SevenNet-l3i5 (machine-learned potential) run on TaRhNi2 (P4/mmm) finished: mean atomic volume = 13 Å³/atom
N12 run on SnPbSi2O8 (P2/m) finished: formation energy = -1.8 eV per atom
LDA+U run on gold tantalum oxide (AuTaO₃) (No. 167), keeping the AgTaO₃ lattice finished: computed bandgap = 0.6 eV
PBEsol+D3(BJ) run on CsHBrI (No. 6) (remark: doubtful) finished: hole eff. mass (directional harmonic avg.) = 1.302 m₀
DFT-PBEsol run on calcium tantalum oxide (Ca₂Ta₂O₇) (No. 227), at 7.5 GPa (remark: doubtful: two programs disagree under PBEsol) finished: static k value = 49; vs lab value: Ca2Ta2O7 (monoclinic weberite polytype) at ambient pressure: static permittivity = 22.6 (ceramic, microwave frequency, corrected for porosity)
DFT-HSE06 run on bismuth oxide (BiO₂) (No. 15), +1% [001] uniaxial strain finished: computed Eg (direct) = 2.308 eV, strain energy = -0.259 meV/atom, uniaxial stress σ (positive in tension) = 1.339 GPa; vs lab value: unstrained BiO2 (monoclinic, C2/c): optical gap = 2.0 eV (powder, UV-Vis diffuse reflectance)
DFT-PBEsol run on Hf-Ta-Ni compound HfTaNi₆ (No. 187) finished: mean atomic volume = 12 Å³/atom
WC run on BaLaAu2Sn2 (P-3m1) finished: electronic density of states near the Fermi level (within about 0.2 eV) = 0.424 states/eV per atom